MgCu3H (Pm-3m) (spin-orbit: if heavy) was studied in linear response in r2SCAN, where its electron-phonon coupling constant equals 1.68.